an O vacancy with added N near the interface of amorphous Al2O3 on amorphous InGaZnO4, 2.0 Å into the amorphous Al2O3 from interface 2 | HSE06 hybrid DFT (remark: one site in one model; not checked against measurements) | binding energy (positive if bound) relative to a free N atom (charge 0 before and after): 5.51 eV
defect complex of an oxygen vacancy and an added nitrogen atom near the a-SiO$_2$/a-InGaZnO$_4$ heterointerface, 3.3 Å into the amorphous InGaZnO4 from interface 1 | HSE06 hybrid DFT (remark: one site in one model; includes a wider rearrangement of the stack; not checked against measurements) | binding energy (positive if bound) relative to a free N atom (charge 0 before and after): 3.47 eV
an O vacancy with added N near the interface of amorphous Al2O3 on amorphous InGaZn4O7, 1.9 Å into the amorphous Al2O3 from interface 1 | r2SCAN meta-GGA (remark: one site in one model; a lower structure may be missing; includes a wider rearrangement of the stack; not checked against measurements) | binding energy (positive if bound) relative to a free N atom (Fermi level at the VBM of amorphous InGaZn4O7): 3.00 eV | binding energy (positive if bound) relative to a free N atom (Fermi level at mid-gap of amorphous InGaZn4O7): 1.68 eV
defect complex of an oxygen vacancy and an added nitrogen atom near the a-Al$_2$O$_3$/a-InGa$_3$Zn$_2$O$_8$ heterointerface, 0.3 Å into the amorphous InGa3Zn2O8 from interface 1 | HISS (remark: one site in one model; includes a wider rearrangement of the stack; a lower structure may be missing; not checked against measurements) | binding energy (positive if bound) relative to a free N atom (charge +2 before and after): 2.07 eV | binding energy (positive if bound) relative to a free N atom (Fermi level at the VBM of amorphous InGa3Zn2O8): 6.20 eV